Calculated properties

Formula & Case & Theory & Remark & Result \\
\hline
Si0.5Ge0.5(100)-(2×1), with one Cl on each dimer atom & etch step H(g) → H (on the site's own Ge), with the surface's Ge-Si and Ge-Cl parted, and Si-Cl formed (the first reaction of H• near the Ge-Si back bond of (*Si)GeCl3; once the site has reacted with 2 Cl2), at a site where one Ge atom starts bonded to Cl at 2.17, Cl at 2.17, Cl at 2.17, Si at 2.52 Å, 1.22 nm² cell & r²SCAN+rVV10 & includes the strain of a crowded layer; one random arrangement of the alloy & Ge-H separation at the saddle point (bond formed in the reaction) 2.01 Å; ν_imag of the transition state (lower bound) 304 cm-1 \\
Ge(111), with one H on each top Ge atom & etch step (*Ge)SiH2(OH) → *GeH + SiH(OH)(g) (SiH(OH) leaving), 1.25 nm² cell & r²SCAN+rVV10 & the saddle covers only part of the step & Ge-H distance at the transition state (a bond that the reaction forms) 1.78 Å; silicon–hydrogen separation in the transition state for the bond that breaks 1.73 Å; silicon–germanium separation in the transition state for the bond that breaks 2.48 Å; transition-state imaginary frequency ν‡ (lower limit) 233 cm-1 \\